## CrB₂O₃F₂ (C2/m, #12)
r²SCAN+rVV10 results
formation energy: -2.61 eV per atom

## ordered Na₀.₂Li₀.₈I (P3m1, #156)
r²SCAN+rVV10 results
formation energy: -1.36 eV per atom

## MnThSe₃ (manganese thorium selenide) (Cmcm, #63)
r²SCAN+rVV10 results
formation energy: -1.59 eV per atom

## BaCuFeSe₃ (barium copper iron selenide) (C2/m, #12)
r²SCAN results
formation energy: -1.06 eV per atom

## KH4IF4 (Amm2)
r²SCAN results
formation energy: -1.65 eV per atom

## CrTa₃O₆ (chromium tantalum oxide) (P6₃/mcm, #193)
GGA-PBE results
formation energy: -2.20 eV per atom

## K₂CrTe₂ (potassium chromium telluride) (C2/m, #12)
r²SCAN results
formation energy: -0.89 eV per atom

## TiRuO₄ (titanium ruthenium oxide) (Cmmm, #65)
r²SCAN results
formation energy: -2.20 eV per atom

## Na-Ca-Bi compound NaCaBi (F-43m, #216)
r²SCAN results
formation energy: -0.84 eV per atom

## CdO (Fm-3m)
HSE06+D3 results
formation energy: -1.09 eV per atom
experiment: formation enthalpy = -258.2 kJ/mol (monteponite)

## ordered CoGa₀.₅Al₀.₅ (P4/mmm, #123)
r²SCAN results
formation energy: -0.37 eV per atom

## KCoO2 (P4/nmm)
HSE results
formation energy: -1.45 eV per atom

## CsFe3(SeO3)2F6 (P-3m1)
r²SCAN+U results
formation energy: -1.99 eV per atom

## Ti3Ni4Al (Im-3m)
GGA-PBE results
formation energy: -0.43 eV per atom

## Mn-Ru-Ir-Ga compound MnRuIrGa (F-43m, #216)
r²SCAN results
formation energy: -0.45 eV per atom

## Mg₂VNi₃Sb₃ (magnesium vanadium nickel antimonide) (P3m1, #156)
GGA-PBE results
formation energy: -0.33 eV per atom

## NpAs₂ (neptunium arsenide) (P4/nmm, #129)
GGA-PBE results
formation energy: -0.57 eV per atom

## K₂Zn₃(SeO₃)₄ (C2/c, #15)
r²SCAN+rVV10 results
formation energy: -1.36 eV per atom

## Ti4Fe3CoH (I4mm)
r²SCAN results
formation energy: -0.26 eV per atom

## Zn₂SiO₄-III (Pnma, #62)
HSE results
formation energy: -2.17 eV per atom
experiment: Zn2SiO4 (R-3): formation enthalpy = -1636.7 kJ/mol, or -2.4233 eV/atom (298 K)

## Li-Mg compound Li₅Mg₂₄ (I-43m, #217)
GGA-PBEsol results
formation energy: 0.04 eV per atom

## MnNiGe (manganese nickel germanide) (F-43m, #216)
GGA-PBEsol results
formation energy: -0.11 eV per atom

## ordered Cs₀.₅Rb₀.₅Te (Pmc2₁, #26)
r²SCAN+rVV10 results
formation energy: -1.06 eV per atom

## Zn(OCN)₂ (P-3m1, #164)
r²SCAN+rVV10 results
formation energy: -0.63 eV per atom

## SrCaCu₄S₄ (strontium calcium copper sulfide) (P-3m1, #164)
r²SCAN+rVV10 results
formation energy: -1.10 eV per atom

## Ra₂ZrTiO₆ (radium zirconium titanium oxide) (P4mm, #99)
r²SCANh results
formation energy: -3.42 eV per atom

## Mg-In compound Mg₅In₂ (Ibam, #72)
r²SCAN results
formation energy: -0.12 eV per atom

## quadruple perovskite TmCu₃Fe₄O₁₂ (Im-3, #204)
r²SCAN+U results
formation energy: -1.61 eV per atom

## RhBeAl (Pnma)
r²SCAN results
formation energy: -0.62 eV per atom

## Mg-Hf-Os-Rh compound Mg₂Hf₇Os₃Rh₆ (P-3m1, #164)
GGA-PBE results
formation energy: -0.77 eV per atom

## MnMoF₅ (manganese molybdenum fluoride) (C2/c, #15)
r²SCAN+U results
formation energy: -2.75 eV per atom

## LuAcO₃ (lutetium actinium oxide) (Pnma, #62)
r²SCAN results
formation energy: -3.77 eV per atom